Computed values

HSE predicts that La2Pd2In (P4/mbm) has a DOS within ~0.4 eV of E<sub>F</sub> of 0.524 states/eV per atom.

r2SCAN+SOC gives AlNb<sub>2</sub>C (Cm) (remark: doubtful: the average over energy may be far from the value at the Fermi level itself, and can even change the other way) a DOS within ~0.4 eV of E<sub>F</sub> of 0.332 states/eV per atom.